{"formula": "Cu2Au13", "sg": "P-1", "xc": "r2SCAN meta-GGA", "volume [Å³/atom]": 16.8}